{"compound": "NbW3S7Se", "space_group": "P3m1", "method": "rev-vdW-DF2", "enthalpy of formation [eV/atom]": -1.0}
{"compound": "Co2PtFe4", "space_group": "I4mm", "method": "DFT-HSE06", "remark": "doubtful: it includes the strain energy of another functional's geometry", "enthalpy of formation [eV/atom]": -0.3}
{"compound": "AsSb2S4", "space_group": "R-3m", "method": "PET-MAD-S 1.6 (machine-learned potential)", "remark": "doubtful: it includes the strain energy of another functional's geometry", "enthalpy of formation [eV/atom]": -0.1}
{"compound": "Sr3Li2Fe2O5Se2", "space_group": "I4/mmm", "method": "DFT-r2SCAN", "enthalpy of formation [eV/atom]": -2.2}
{"compound": "PdIn8", "space_group": "I4/mmm", "method": "SevenNet-l3i5 (machine-learned potential)", "remark": "doubtful: it relaxed to a cell whose proportions differ from the given one's by over 8%", "enthalpy of formation [eV/atom]": -0.1}
{"compound": "Mg2HgZnTe4", "space_group": "R3m", "method": "vdW-DF-cx", "enthalpy of formation [eV/atom]": -0.5}
{"compound": "KNaTlPO4", "space_group": "I-4", "method": "DFT-HSE06", "enthalpy of formation [eV/atom]": -2.0}
{"compound": "HfTaFe4", "space_group": "P-3m1", "method": "MACE-MPA-0 (machine-learned potential)", "enthalpy of formation [eV/atom]": -0.3}
{"compound": "Hf3Zr3FeBi2", "space_group": "P-62m", "method": "DFT (LDA)", "enthalpy of formation [eV/atom]": -0.4}
{"compound": "LiLa2RuO6", "space_group": "C2/m", "method": "DFT-PBEsol", "enthalpy of formation [eV/atom]": -2.5}
{"compound": "BST 50/50 (BaSrTi2O6)", "space_group": "Pmm2", "method": "DFT-PBEsol", "enthalpy of formation [eV/atom]": -3.3}
{"compound": "SnPb4SeTe4", "space_group": "I4/mmm", "method": "DFT-PBEsol", "enthalpy of formation [eV/atom]": -0.4}
{"compound": "Ti4Pd2Si3Ge", "space_group": "Amm2", "method": "N12", "enthalpy of formation [eV/atom]": -0.9}
{"compound": "SrCaPt6In4", "space_group": "P6/mmm", "method": "DFT-r2SCAN", "enthalpy of formation [eV/atom]": -0.7}
{"compound": "KFeF6", "space_group": "R-3", "method": "DFT-HSE06", "remark": "doubtful: it includes the strain energy of another functional's geometry", "enthalpy of formation [eV/atom]": -2.1}
{"compound": "SnW2O8", "space_group": "P-3m1", "method": "SOGGA", "remark": "doubtful: it includes the strain energy of another functional's geometry", "enthalpy of formation [eV/atom]": -1.9}
{"compound": "In2CuGeO5", "space_group": "P3m1", "method": "BEEF-vdW", "remark": "doubtful: it includes the strain energy of another functional's geometry", "enthalpy of formation [eV/atom]": -1.0}
{"compound": "Ta2TiWN2", "space_group": "P21/m", "method": "SevenNet-0 (machine-learned potential)", "enthalpy of formation [eV/atom]": -0.8}
{"compound": "CsPbI2Br", "space_group": "Pmmm", "method": "PBEsol+D3(BJ)", "enthalpy of formation [eV/atom]": -1.4}
{"compound": "MnSiAl2", "space_group": "I4/mmm", "method": "DFT-r2SCAN", "remark": "doubtful: it includes the strain energy of another functional's geometry", "enthalpy of formation [eV/atom]": -0.1}
{"compound": "zirconium(IV) oxide (ZrO2)", "space_group": "Pbcn", "method": "MACE-MPA-0 (machine-learned potential)", "enthalpy of formation [eV/atom]": -3.5, "lab value": "ZrO2 (phase not stated): formation enthalpy = -3.8023 eV/atom (298 K)"}
{"compound": "C26H26Br2N2O3", "space_group": "P-1", "method": "HSE06+D3(BJ)", "remark": "doubtful: the cell isn't fully relaxed", "enthalpy of formation [eV/atom]": -0.1}
{"compound": "BeHgZn3Se5", "space_group": "C2", "system": "ordered C2 structure with 50% unlike-atom pairs", "method": "DFT-PBEsol", "remark": "doubtful: it relaxed to a cell whose proportions differ from the given one's by over 8%", "enthalpy of formation [eV/atom]": -0.6}
{"compound": "InAl2GaP3As", "space_group": "Pm", "method": "PET-OMat-S (machine-learned potential)", "enthalpy of formation [eV/atom]": -0.4}